First-principles data

Formula  Space group  System  Functional  Remark  Ionization potential [eV]
AuGaS₂ (gold gallium sulfide)  R-3m  (11-20) surface plane, 3.6 Å film  optPBE-vdW  -  6.3
Hf₂ZrS₃Se₃  P31m  2D sheet, 3 layers  HSEsol+SOC  doubtful  6.3
Mg2NF  I41/amd  (001) surface, 5.0 Å film  MS-B86bl  -  3.7
Zn₂AlNO₂(100) slab  Cmc2₁  14.2 Å film  N12-SX  -  6.3
ScInS3  -  Y substituting for Sc in a sheet, 1 in 4  HSE12s  doubtful  7.2
ZnMoO₄ (zinc molybdate)  P2/c  (110) surface plane, 7.2 Å film  r²SCAN  -  8.2
BaCu2S2  Pnma  (001) surface, 15.3 Å film  r²SCAN+D4  -  3.1
BaNiF4  Cmc21  (010) surface, 14.4 Å film  r²SCAN  -  6.5
Ba2CaAg2S4  C2/m  (010) surface, 4.0 Å film  SOGGA  -  3.9
BeHg₃S₄ (beryllium mercury sulfide)  I-42m  (100) surface plane, 5.6 Å film  r²SCAN  -  6.3
double perovskite MgLa₂PtO₆(010) slab  -  5.6 Å film  r²SCAN+D3(BJ)-ATM  -  5.4
Cu2HgGeS3Te  Cm  (010) surface, 7.9 Å film  HISS+SOC  -  6.5